thermal ALD of Rh on Rh(211) from Rh(acetylacetonate)(CO)2, followed by NH3, doses: 10 Pa for 2 s then 100 Pa for 10 s, with 5 s purges, acac: acetylacetonate / a mean-field microkinetic model on r²SCAN+rVV10//rev-vdW-DF2 (worse than guessing on published processes) (remark: this model missed its lab check; every site acts as a step edge in the model; the precursor already loosens a ligand as it lands; the model has no sink for the precursor's carbon, so any that stays limits growth; saturation is unsure, as dense layers rebuild the surface; the slab's lower magnetic state isn't used; no growth of Rh, with solid C favoured; that may be false, as this functional puts deposition too far uphill; not yet steady) / net growth per cycle (GPC) of Rh at 100 °C 0.00 atoms/nm² / net growth per cycle (GPC) of Rh at 200 °C 0.011 atoms/nm²